Computed values

r²SCAN+rVV10 predicts that the reaction Sc* + 3 F* + 2 SiI4(g) → Sc vacancy + ScFI2(g) + 2 SiFI3(g) at a top Sc atom (originally bonded to 5 F) on fivefold-coordinated site on ScF3(100) (A = 1.62 nm² per surface cell) (remark: this method missed its lab check on which materials etch; includes a rearrangement of the surface; the vacancy's form may be peculiar to r2SCAN+rVV10) has an overall reaction energy per atom removed of 4.64 eV.
rev-vdW-DF2//r²SCAN+rVV10 predicts that the etch reaction MgCl2(s) + PF3(g) → MgCl2(PF3)(g) of bulk MgCl2 in R-3m (remark: only r2SCAN+rVV10 has a lab check's verdict) has an overall reaction energy per atom removed of 2.19 eV.
rev-vdW-DF2//r²SCAN+rVV10 predicts that the etch reaction CuCl(s) + Hdmae(g) → Cu(dmae)(g) + HCl(g) (dmae = 2-dimethylaminoethoxide) of bulk CuCl in F-43m (remark: only r2SCAN+rVV10 has a lab check's verdict) has an overall reaction energy per atom removed of 2.98 eV.
RPBE//r²SCAN+rVV10 predicts that the reaction Ni* + 2 F* + 2 C2H6(g) → Ni vacancy + Ni(C2H5)2(g) + 2 HF(g) at a top Ni atom (originally bonded to 5 F) on (110) surface of NiF2 (A = 1.20 nm² per surface cell) (remark: r2SCAN+rVV10 missed its lab check on which materials etch) has an overall reaction energy per atom removed of 4.41 eV.
rev-vdW-DF2//r²SCAN+rVV10 gives the reaction Hf* + 4 F* + 2 Ga(NMe2)3(g) → Hf vacancy + HfF2(NMe2)2(g) + 2 GaF(NMe2)2(g) at a top Hf atom (originally bonded to 6 F) on (-111) surface of HfF4 (A = 1.78 nm² per surface cell) (remark: r2SCAN+rVV10 missed its lab check on which materials etch) an overall reaction energy per atom removed of 3.13 eV.
rev-vdW-DF2//r²SCAN+rVV10 predicts that the reaction Hf* + 4 F* + 3 Sn(acac)2(g) → Hf vacancy + HfF(acac)3(g) + 3 SnF(acac)(g) at a top Hf atom (originally bonded to 6 F; already out on the surface, 6.3 Å from its lattice site) on fluorinated monoclinic HfO2(-111), with 18.3 F per nm² (in a rebuilt form of the surface, 1.31 nm² cell) (remark: r2SCAN+rVV10 missed its lab check on which materials etch; the surface has many rebuilt forms, and lower ones may exist; the surface is metastable, as it has a lower form) has an overall reaction energy per atom removed of 1.24 eV.
rev-vdW-DF2//r²SCAN+rVV10 gives the reaction Zr* + 4 F* + HI(g) → Zr vacancy + ZrF3I(g) + HF(g) at a top Zr atom (originally bonded to 6 F) on amorphous ZrF4 (1.39 nm² cell) (remark: r2SCAN+rVV10 missed its lab check on which materials etch; one site of one small amorphous model) an overall reaction energy per atom removed of 2.76 eV.
RPBE//r²SCAN+rVV10 gives the reaction Hf* + 4 Cl* + 2 CNCH3(g) → Hf vacancy + HfCl4(CNCH3)2(g) at a top Hf atom (originally bonded to 4 O and 3 Cl) on Cl-covered monoclinic HfO2(-111), 9.2 Cl atoms/nm² (A = 1.31 nm² per surface cell) (remark: not checked against measurements; includes the strain of a crowded layer; may include a rearrangement of the surface) an overall reaction energy per atom removed of -3.34 eV.
RPBE//r²SCAN+rVV10 gives the reaction Ga* + 3 F* + C2H6(g) → Ga vacancy + GaF2(C2H5)(g) + HF(g) at a top Ga atom (originally bonded to 5 F) on a-GaF3 (A = 1.39 nm² per surface cell) (remark: r2SCAN+rVV10 missed its lab check on which materials etch; one site of one small amorphous model) an overall reaction energy per atom removed of 2.24 eV.
HSE06-D3(BJ)//r²SCAN+rVV10 gives the reaction Al* + 3 F* + 2 iPrOH(g) → Al vacancy + AlF(OiPr)2(g) + 2 HF(g) at a top Al atom (originally bonded to 3 F and 3 O) on fluorinated α-Al2O3(0001), θ(F) = 10.2 nm⁻² (rebuilt surface structure, A_cell = 1.37 nm²) (remark: r2SCAN+rVV10 missed its lab check on which materials etch; the surface has many rebuilt forms, and lower ones may exist) an overall reaction energy per atom removed of 5.45 eV.
rev-vdW-DF2//r²SCAN+rVV10 gives the reaction Y* + 3 HCl(g) + 2 pyridine(g) → Y vacancy holding 3 H + YCl3(py)2(g) (py = pyridine) at a top Y atom (originally bonded to 5 O) on Y2O3 (bixbyite), (111) surface, no adsorbates (A = 1.94 nm² per surface cell) (remark: not checked against measurements) an overall reaction energy per atom removed of -2.80 eV.
RPBE//r²SCAN+rVV10 predicts that the reaction La* + 3 F* + 3 H2O(g) → La vacancy + La(OH)3(g) + 3 HF(g) at a top La atom (originally bonded to 9 F) on (0001) surface of LaF3 (A = 1.33 nm² per surface cell) (remark: r2SCAN+rVV10 missed its lab check on which materials etch) has an overall reaction energy per atom removed of 5.27 eV.
r²SCAN+rVV10 predicts that the etch reaction CoO(s) + 2 HCl(g) + 2 NH3(g) → CoCl2(NH3)2(g) + H2O(g) of bulk solid phase of CoO in Fm-3m (remark: another spin state is close in energy) has an overall reaction energy per atom removed of -1.59 eV.
rev-vdW-DF2//r²SCAN+rVV10 gives the reaction Mn* + 2 Cl* + 2 iPrOH(g) → Mn vacancy + Mn(OiPr)2(g) + 2 HCl(g) at a top Mn atom (originally bonded to 5 Cl) on (10-14) surface of MnCl2 (A = 1.58 nm² per surface cell) (remark: r2SCAN+rVV10 missed its lab check on which materials etch) an overall reaction energy per atom removed of 3.78 eV.
ωB97M-V//r²SCAN+rVV10 gives the etch reaction CrF3(s) + 3 Hacac(g) → Cr(acac)3(g) + 3 HF(g) of bulk solid phase of CrF3 in R-3c (remark: only r2SCAN+rVV10 has a lab check's verdict) an overall reaction energy per atom removed of 1.21 eV.
rev-vdW-DF2//r²SCAN+rVV10 predicts that the reaction Sn* + 4 F* + Hdmae(g) → Sn vacancy + SnF3(dmae)(g) + HF(g) (dmae = 2-dimethylaminoethoxide) at a top Sn atom (originally bonded to 6 F) on (001) surface of SnF4 (A = 1.65 nm² per surface cell) (remark: r2SCAN+rVV10 missed its lab check on which materials etch) has an overall reaction energy per atom removed of 2.50 eV.